DFT results

Crystal	System	Method	Remark	Energy of the transition state relative to the gas-phase reactant [eV]
reaction Ir(EtCp)(cod)* → Ir(cyclo[CCH2CH2CHCHCH2CH2CH])(EtCp)* + H* on Ir(211) precovered with 1.1 (EtCp) per nm²	1.82 nm² cell, cod: 1,5-cyclooctadiene	RPBE//rev-vdW-DF2	the barrier may be far too high, as the path may not begin at the reactant's lowest pose; the layer rearranges into a higher form than its reference, and a lower one may exist; the search may have missed a lower arrangement of the layer; any barrier to entering the layer is left out	1.51
SiH$_{3}$CH$_{3}$* → CH$_{3}$* + SiH$_{3}$* step on Si-terminated TaSi$_{2}$(10-12) already holding 7.9 CH$_{3}$O* per nm²	supercell area of 1.53 nm²	rev-vdW-DF2	this method missed its lab check on clean surfaces' barriers; the layer has a lower arrangement that the search missed; the barrier may be too high, as the path starts above the reactants' lowest state; the surface itself rearranges; counts from the reactant's rearranged layer; the top may be too high, as its layer is in a higher form than the reactant's; the search may have missed a lower arrangement of the layer; may include a further rebuilding of the surface	3.39
reaction Cu(P(CH3)3)(acac)* → Cu(CH3C(O)CHC(CH2)O)(P(CH3)3)* + H* on Al-terminated θ-CuAl2(001) precovered with 16.4 H per nm²	1.83 nm² cell, acac: acetylacetonate	rev-vdW-DF2	this method missed its lab check on clean surfaces' barriers; the surface itself rearranges; the layer rearranges into a higher form than its reference, and a lower one may exist; may include a further rebuilding of the surface; a lower path, on which other bonds change too, may exist	-0.12
bond scission in HCOOH* to give HCO* and OH* on Mo(321) with a pre-existing CH$_{2}$CHCH$_{2}$ adlayer of density 2.7 nm⁻²	supercell area of 1.11 nm²	rev-vdW-DF2	this method missed its lab check on clean surfaces' barriers; any barrier to entering the layer is left out	-1.36
HCOOH* dissociation into HCO* and OH* on O-precovered Ru(10-15) (8.9 O/nm²)	supercell area of 1.35 nm²	optB88-vdW//rev-vdW-DF2	the same calculation in rev-vdW-DF2 missed its lab check on clean surfaces' barriers; the barrier may be too high, as the path starts above the reactants' lowest state; the layer rearranges into a higher form than its reference, and a lower one may exist; the search may have missed a lower arrangement of the layer; any barrier to entering the layer is left out	0.21
Ta(CH$_{3}$)$_{3}$Cl$_{2}$* scission to Ta(CH$_{3}$)$_{3}$Cl* + Cl* on Al-terminated Al$_{3}$Ta (110) precovered by 7.2 Cl nm⁻²	supercell area of 1.4 nm²	r²SCAN+rVV10//rev-vdW-DF2	the same calculation in rev-vdW-DF2 missed its lab check on clean surfaces' barriers; the layer has a lower arrangement that the search missed; the barrier may be far too high, as the path may not begin at the reactant's lowest pose; the surface itself rearranges; counts from the reactant's rearranged layer; may include a further rebuilding of the surface; only an estimate, as no saddle converged	1.08
reaction Al(CH3)3* → Al(CH3)2* + CH3* on Al/Ni-terminated NiAl(110) precovered with 1.2 dmap per nm²	1.64 nm² cell, dmap: 1-dimethylamino-2-propoxide	r²SCAN+rVV10//rev-vdW-DF2	the same calculation in rev-vdW-DF2 missed its lab check on clean surfaces' barriers; counts from the reactant's rearranged layer; the top may be too high, as its layer is in a higher form than the reactant's; the search may have missed a lower arrangement of the layer	-0.91
Ti(CH$_{3}$)Cl$_{3}$* → Ti(CH$_{2}$)Cl$_{3}$* + H* over Al-terminated Al$_{3}$Ti(110) in the presence of 5.7 C$_{2}$H$_{5}$ per nm²	supercell area of 1.4 nm²	rev-vdW-DF2	this method missed its lab check on clean surfaces' barriers; the layer rearranges into a higher form than its reference, and a lower one may exist; a lower path may have been missed	1.69
SiH$_{3}$N(CH$_{3}$)$_{2}$* ⟶ N(CH$_{3}$)$_{2}$* + SiH$_{3}$* on Co/Si-terminated CoSi(100) with a Cp areal density of 1.9 per nm²	supercell area of 1.56 nm²	optB88-vdW//rev-vdW-DF2	the same calculation in rev-vdW-DF2 missed its lab check on clean surfaces' barriers	-0.74
Si$_{3}$H$_{8}$* dissociation to SiH$_{3}$SiH$_{2}$SiH$_{2}$* + H* on the Ru/Si termination of CsCl-type RuSi(110), O-precovered at 12.3 nm⁻²	supercell area of 0.97 nm²	optB88-vdW//rev-vdW-DF2	the same calculation in rev-vdW-DF2 missed its lab check on clean surfaces' barriers; the layer has a lower arrangement that the search missed; the surface itself rearranges; counts from the reactant's rearranged layer; the search may have missed a lower arrangement of the layer; may include a further rebuilding of the surface; any barrier to entering the layer is left out	0.01
reaction Ni(CH2CHCH2)(Cp)* → Ni(Cp)* + CH2CHCH2* on Si-terminated NiSi2(111) precovered with 5.2 I per nm²	supercell area of 1.15 nm²	r²SCAN+rVV10//rev-vdW-DF2	the same calculation in rev-vdW-DF2 missed its lab check on clean surfaces' barriers; any barrier to entering the layer is left out	-0.69
O$_{2}$* splitting into 2 O* on Rh(111) precovered with 1.9 MeCp per nm²	supercell area of 1.57 nm²	rev-vdW-DF2	this method missed its lab check on clean surfaces' barriers; any barrier to entering the layer is left out	-1.84
reaction Ni(CH2CHCH2)(Cp)* → Ni(Cp)* + CH2CHCH2* on Ni-terminated δ-Ni2Si(100) (axes b < a < c) precovered with 2.9 N(CH3)2 per nm²	supercell area of 1.05 nm²	r²SCAN+rVV10//rev-vdW-DF2	the same calculation in rev-vdW-DF2 missed its lab check on clean surfaces' barriers; the surface itself rearranges; the layer rearranges into a higher form than its reference, and a lower one may exist	-0.78
reaction Ti(CH3CH(CH3)O)4* → Ti(CH3CH(CH3)O)3(CH3C(CH3)O)* + H* on Si-terminated C54-TiSi2(111) precovered with 7.7 Cl per nm²	supercell area of 1.82 nm²	rev-vdW-DF2	this method missed its lab check on clean surfaces' barriers; the surface itself rearranges; the layer rearranges into a higher form than its reference, and a lower one may exist; may include a further rebuilding of the surface; any barrier to entering the layer is left out	0.63
the reaction WOF4* → WOF3* + F* on Si-terminated tetragonal WSi2(112) precovered with 14.5 F per nm²	1.24 nm² cell	RPBE//rev-vdW-DF2	the layer has a lower arrangement that the search missed; the surface itself rearranges; the layer rearranges into a higher form than its reference, and a lower one may exist; may include a further rebuilding of the surface	2.87
reaction Co(tmeda)Cl2* → CoCl2* + tmeda* on Si-terminated CoSi2(111) precovered with 8.1 H per nm²	1.49 nm² cell, tmeda: tetramethylethylenediamine	RPBE//rev-vdW-DF2	the layer has a lower arrangement that the search missed	0.21